## MgY$_{3}$N (space group Pm$\bar{3}$m)
TPSS results
mean density of states in a window of roughly ±0.2 eV centred on E$_{F}$: 1.118 states/eV per atom

## Mo$_{3}$STe$_{5}$ (space group P3m1)
rVV10 results
compression modulus: 40 GPa